Calculated properties

Calculations on La4Fe4Si5Ge3 (Cm) with r2SCAN yield an E_form of -0.52 eV atom⁻¹.
With r2SCAN, we obtain for Ta4SnC2P (P-6m2) an E_form of -0.64 eV atom⁻¹.
Calculations on Co4GeSi3V2 (Amm2, no. 38) with HSE06 (remark: doubtful: the cells may be in different spin or electronic states, so their differences needn't come from the stated change) yield an E_form of -0.18 eV atom⁻¹.
Calculations on ZnCd5Se3Te2S (Pm) with PET-MAD-S 1.6 (machine-learned potential) yield an E_form of -0.70 eV atom⁻¹.
Calculations on Al3Ba8GaIr4 (R3m, no. 160) with HSE06 yield an E_form of -0.42 eV atom⁻¹.
Calculations on Ag5Pt3 (P4/mmm, no. 123) with HSE06 (remark: doubtful: it includes the strain energy of another functional's geometry) yield an E_form of 0.00 eV atom⁻¹.
Calculations on MoS2Te2W (P-3m1, no. 164) with r²SCAN+rVV10 yield an E_form of -0.56 eV atom⁻¹.
Calculations on N7NbTi2Zr4 (R-3m, no. 166) with optB86b-vdW (remark: doubtful: it includes the strain energy of another functional's geometry) yield an E_form of -1.84 eV atom⁻¹.
With rVV10, we obtain for NbSe4W (Pmma, no. 51) an E_form of -0.62 eV atom⁻¹.
Calculations on CdHgSeTe7Zn6 (Cm, no. 8) with r2SCAN yield an E_form of -0.52 eV atom⁻¹.
Calculations on GePt8Si3Zn4 (Cm, no. 8) with PBEsol yield an E_form of -0.55 eV atom⁻¹.
Calculations on Ge2MoSi4Ta2 (C2, no. 5) with vdW-DF-cx (remark: doubtful: it includes the strain energy of another functional's geometry) yield an E_form of -0.37 eV atom⁻¹.
With PBEsol, we obtain for Co3MoSi3Ti2 (Amm2, no. 38) an E_form of -0.75 eV atom⁻¹.
Calculations on Cd2GaLiTe4 (I-42m, no. 121) with PBEsol yield an E_form of -0.48 eV atom⁻¹.
Calculations on Bi2CsLi3Na2 (P3m1, no. 156) with LDA yield an E_form of -0.47 eV atom⁻¹.
With PBEsol, we obtain for CdHg5Mg4S2Se8 (Pm, no. 6) an E_form of -0.65 eV atom⁻¹.
Calculations on Au3BaGe (I4mm, no. 107) with PET-OMAD-S (machine-learned potential) yield an E_form of -0.50 eV atom⁻¹.
With r2SCAN, we obtain for Co2Ga2Ge (P-3m1) an E_form of -0.16 eV atom⁻¹.
With N12, we obtain for Re6SiTa3V2 (Cmmm, no. 65) an E_form of -0.31 eV atom⁻¹.
With WC, we obtain for B12PSb (R3m, no. 160) (remark: doubtful: it includes the strain energy of another functional's geometry) an E_form of -0.11 eV atom⁻¹.
With PET-MAD-S 1.6 (machine-learned potential), we obtain for Cl6RbW (R-3m, no. 166) an E_form of -1.37 eV atom⁻¹.
Calculations on Ca2Cs3H8Rb (Amm2, no. 38) with PBEsol yield an E_form of -0.37 eV atom⁻¹.
Measurements on SnS (Pnma) find a formation enthalpy of -100 kJ/mol (298 K). Calculations on SnS (Cmc21) with PET-OMat-S (machine-learned potential) (remark: doubtful: it includes the strain energy of another functional's geometry) yield an E_form of -0.45 eV atom⁻¹.
With r2SCAN, we obtain for C16N8H48BrCl3 (P1, no. 1) an E_form of -0.30 eV atom⁻¹.